DFT results

compound & symmetry & system & theory & lowest optical phonon at the zone centre (negative if imaginary) [cm⁻¹] \\
\hline
Al4P2AsSb & Pm & - & r²SCAN & 64.16 \\
Cs2AuPBr6 & P4/mmm & - & PET-OMAD-S (machine-learned potential) & -74.05 \\
Al2PAs & R3m & in the Ga2PAs lattice & GGA-PBEsol & 82.90 \\
GaAlAsSb & R3m & - & PET-OMAD-S (machine-learned potential) & 52.44 \\